Calculated properties

compound	case	theory	remark	spin-up minus spin-down s-electron count in the atomic PAW sphere [electrons]	p-orbital spin population in the atom's PAW sphere [electrons]
low-density non-crystalline InGaZnO4 (mass density 4.75 g/cm³)	O atom (neighbours Ga at 1.85 Å (which has 3 O), In at 2.05 Å (5 O), In at 2.14 Å (5 O); 5.68 Å from the defect) at an O vacancy holding one H (charge 0; as H on metal; the missing O was bonded to 1 Ga and 3 Zn; nearest metals Ga at 1.6 Å, Zn at 1.8 Å, Zn at 2.2 Å, Zn at 3.7 Å and Zn at 3.8 Å)	LAK on r2SCAN geometries	a learned potential made the glass; this form is never the stable one in HSE06	0.007	0.047